Simulation summary

[DFT (LDA)] Ca4Zr3O10 [I4/mmm]: hole conductivity effective mass (directional harmonic mean) = 1.335 m0
[DFT-PBEsol] Ti₆Ga₂O [#225]: atomic volume = 14.4 Å3/atom
[EAM (force field)] Fe₂Pt₅Ni₃ [#12], +2% uniaxial strain parallel to [010]: atomic volume = 12.7 Å3/atom
[DFT-r2SCAN] AlAu₅P [#123]: E_f = 0.02 eV atom⁻¹
[SevenNet-0 (machine-learned potential)] YTaBi₂O₈ [#44]: elastic Debye temperature θ_D = 354.0 K
[PET-MAD-S 1.6 (machine-learned potential)] GaBPAs [#160], biaxial ε_∥ = +2.4%, (0001) plane: lowest q = 0 optical phonon frequency ν_opt (minus sign if imaginary) = 104.7 cm^-1
[DFT-PBEsol] MnFeCoNi [#119]: longitudinal wave speed c_L in a polycrystal = 6.822 km s⁻¹, polycrystalline shear wave velocity = 3.863 km s⁻¹, elastic Debye temperature θ_D = 586.7 K
[DFT-r2SCAN] Pb₄SnS₂Se₃ [#166], biaxial ε_∥ = -2%, (0001) plane: atomic volume = 27.3 Å3/atom
[DFT-PBEsol] NaFeCr₂O₈ [#12]: E_f = -1.73 eV atom⁻¹
[HSE06+D3] C6H4BrNO [P21/c] (remark: doubtful): hole conductivity effective mass (directional harmonic mean) = 3.790 m0
[DFT-PBEsol] V₂CrRuN₄ [#156], -3.6% uniaxial strain parallel to [11̄00]: density of states within about 0.2 eV of the Fermi energy = 0.581 states/eV per atom, strain-induced change in total energy = 18.72 meV per atom, uniaxial tensile stress (negative in compression) = -19.69 GPa
[MACE-MPA-0 (machine-learned potential)] Zr3Pd4Sb2As2 [I-42m]: C44 = 21.57 GPa, ν_H = 0.371, longitudinal wave speed c_L in a polycrystal = 3.833 km s⁻¹, polycrystalline shear wave velocity = 1.736 km s⁻¹, elastic Debye temperature θ_D = 209.1 K
[DFT-r2SCAN] Zr₄AuIn₃ [#123]: a = 3.143 Å, c-axis lattice parameter = 17.26 Å, ρ = 8.826 g/cm³, average nearest-neighbour interatomic distance = 3.078 Å
[TASK] Mg6Zn3HgS2Te8 [Cm], +2% biaxial strain in the (100) plane: theoretical E_g (direct) = 1.839 eV
[DFT-r2SCAN] TaW₅Mo₄ [#123], biaxial ε_∥ = -1.5%, (001) plane: theoretical energy band gap = 0.00 eV
[DFT-HSE06] AgCdAlTe₃ [#8]: min. Cd–1NN distance = 2.810 Å, longest center-to-vertex distance in the Cd coordination polyhedron = 2.881 Å